First-principles data

Formula & Method & net spin moment [Bohr magnetons per atom] \\
\hline
CuAl2-type FeGe2 & WC & 0.4 \\